When thortveitite-type Co2O7P2 is calculated with PBEsol, the formation energy is -1.7 eV per atom.
When Ca4SO3Cl4 (C2) is calculated with rev-vdW-DF2, the formation energy is -2.3 eV per atom.
When BiIn2GaS6 (P21/m) is calculated with HSE06, the formation energy is -0.6 eV per atom.
When CrNi3Pt (C2/m) is calculated with WC (remark: doubtful: it includes the strain energy of another functional's geometry), the formation energy is -0.1 eV per atom.
We ran MACE-MPA-0 (machine-learned potential) on CrRh (P4/mmm) and found that its formation energy is 0.0 eV per atom.
We ran r2SCAN on Ag8Ga (I4/mmm) and found that its formation energy is 0.0 eV per atom.
When CoIr3Mo12 (Fm-3) is calculated with PET-OMat-S (machine-learned potential), the formation energy is -0.1 eV per atom.
When Nb8SeS3 (I4mm) is calculated with r2SCAN+D3(BJ), the formation energy is -0.8 eV per atom.
When Lu3Sc3Ru4Al2 (I4/mmm) is calculated with PET-OMAD-S (machine-learned potential), the formation energy is -0.5 eV per atom.
When HfPd2Sr (P4/mmm) is calculated with BLYP (remark: doubtful: it includes the strain energy of another functional's geometry), the formation energy is -0.7 eV per atom.
We ran HSE06 on RbHgF2Br (P21/m) (remark: doubtful: it includes the strain energy of another functional's geometry) and found that its formation energy is -1.8 eV per atom.
When Ba6Se5 (C2/m) is calculated with SOGGA11, the formation energy is -1.8 eV per atom.
When Rh8CoNi (P2/m) is calculated with PBEsol, the formation energy is 0.0 eV per atom.
We ran HSE06 on Al2Cu2InNi2 (Amm2) (remark: doubtful: it includes the strain energy of another functional's geometry) and found that its formation energy is -0.3 eV per atom.
We ran r2SCAN on BRu6ScTi (F-43m) and found that its formation energy is -0.3 eV per atom.
When Hf6NiSe2 (P-62m) is calculated with PBEsol, the formation energy is -0.7 eV per atom.